Computed values

crystal	case	method	remark	result
gaseous Nb(O)H(OiPr)	name: hydrido(isopropoxo)oxoniobium	ωB97M-V//ωB97X-D3(BJ)	not checked against measurements; a ground state's spin is unsure	adiabatic IP (cation undergoes rearrangement) 7.27 eV
gaseous SbH2(NiPr2)	name: (diisopropylamido)dihydridoantimony	CCSD(T)//ωB97X-D3(BJ)	not checked against measurements; the ion is at best metastable	adiabatic IP 7.26 eV; adiabatic electron affinity (EA_a) -0.21 eV; vertical photodetachment energy of the anion 1.05 eV
gaseous Ag(dmae)	name: (2-dimethylaminoethoxo)silver	B2GP-PLYP-D3(BJ)//ωB97X-D3(BJ)	not checked against measurements; the ion is at best metastable	adiabatic IP 7.25 eV
gaseous SMe	name: methanethiyl radical	B2GP-PLYP-D3(BJ)//ωB97X-D3(BJ)	not checked against measurements	adiabatic IP (cation undergoes rearrangement) 7.91 eV
gaseous B(NH2)(NHtBu)2	name: aminobis(tert-butylamino)borane	B2GP-PLYP-D3(BJ)//ωB97X-D3(BJ)	not checked against measurements	adiabatic IP 7.64 eV
gaseous MnCp(C2Me2)	name: (2-butyne)(cyclopentadienyl)manganese	ωB97M-V//ωB97X-D3(BJ)	not checked against measurements	adiabatic IP 5.95 eV
gaseous Ir(vtms)	name: (vinyltrimethylsilane)iridium	ωB97M-V//ωB97X-D3(BJ)	not checked against measurements	adiabatic IP (cation undergoes rearrangement) 6.02 eV
gaseous FeCl2(CO)2	name: dicarbonyldichloroiron	CCSD(T)//ωB97X-D3(BJ)	not checked against measurements; a ground state's spin is unsure	adiabatic IP 8.89 eV
gaseous WClBr4	name: tetrabromochlorotungsten	ωB97M-V//ωB97X-D3(BJ)	not checked against measurements	adiabatic IP 8.58 eV; adiabatic electron affinity (EA_a) 3.71 eV; vertical photodetachment energy of the anion 3.84 eV
gaseous Cr(CO)4(PMe3)	name: tetracarbonyl(trimethylphosphine)chromium	r2SCAN-D4//ωB97X-D3(BJ)	not checked against measurements; the double hybrid and the other functionals disagree; a ground state's spin is unsure	adiabatic IP 7.35 eV
gaseous NiMe(tmeda)	name: methyl(tetramethylethylenediamine)nickel	ωB97M-V//ωB97X-D3(BJ)	not checked against measurements	adiabatic IP 5.35 eV
gaseous Sb(tBu)2	name: bis(tert-butyl)antimony	ωB97M-V//ωB97X-D3(BJ)	not checked against measurements	adiabatic IP 6.97 eV